r²SCAN predicts that Ti3B16O6N16 [P-3, trigonal] has a density ρ of 2.58 g/cc, a signed distance to the hull of all other phases (positive above) of 43 meV per atom and a cohesive energy per atom of 6.79 eV per atom.
r²SCAN gives Mg24Pt16Zn9 [R3m, rhombohedral] a density ρ of 8.53 g/cc, a signed distance to the hull of all other phases (positive above) of 28 meV per atom and a cohesive energy per atom of 3.64 eV per atom.